First-principles data

At the DFT (PBE) level, AlIn2GaTe4 (space group I222) shows a highest zone-center phonon frequency of the computed cell of 212.6 cm⁻¹.
According to PET-OMAD-S (machine-learned potential), a 2D sheet of Sn$_2$ZrPtS$_4$Se$_4$ has a highest zone-center phonon frequency of the computed cell of 301.1 cm⁻¹.
At the DFT-LDA level, YAl$_3$N$_4$ (space group Pmmm) shows a highest zone-center phonon frequency of the computed cell of 776.5 cm⁻¹.
According to SevenNet-0 (machine-learned potential), Li2TaNbO6 (space group I4mm) has a highest zone-center phonon frequency of the computed cell of 933.6 cm⁻¹.
According to DFT (PBEsol), ordered ZnSe$_{0.5}$S$_{0.5}$ (space group P-4m2) has a highest zone-center phonon frequency of the computed cell of 301.5 cm⁻¹ and a formation energy referenced to the F-43m phases of ZnS and ZnSe of 9.879 meV/atom.
At the SevenNet-l3i5 (machine-learned potential) level, Y2In2AlN5 (space group Imm2) shows a highest zone-center phonon frequency of the computed cell of 623.1 cm⁻¹.
At the MACE-MPA-0 (machine-learned potential) level, ordered In$_{0.5}$Ga$_{0.5}$ScO$_3$ (space group Cm) shows a highest zone-center phonon frequency of the computed cell of 663.5 cm⁻¹.
At the DFT-LDA level, ordered ScAs$_{0.5}$P$_{0.5}$ (space group P4/mmm) shows a highest zone-center phonon frequency of the computed cell of 304.9 cm⁻¹ and a formation energy referenced to the Fm-3m phases of ScAs and ScP of 11.20 meV/atom.
At the SevenNet-0 (machine-learned potential) level, ordered Al$_{0.5}$Ga$_{0.5}$Sb (space group C222) shows a highest zone-center phonon frequency of the computed cell of 210.4 cm⁻¹.
According to BLYP, ordered CdTe$_{0.5}$Se$_{0.5}$ (space group P-4m2) has a highest zone-center phonon frequency of the computed cell of 160.6 cm⁻¹ and a formation energy referenced to the F-43m phases of CdTe and CdSe of 15.32 meV/atom.
At the r2SCAN+D3(BJ) level, BaSrTe2 (space group P4/mmm) shows a highest zone-center phonon frequency of the computed cell of 122.6 cm⁻¹ and a formation energy referenced to the Fm-3m phases of BaTe and SrTe of 25.29 meV/atom.
At the DFT (PBEsol) level, lithium indate (space group R-3m) shows a highest zone-center phonon frequency of the computed cell of 484.5 cm⁻¹.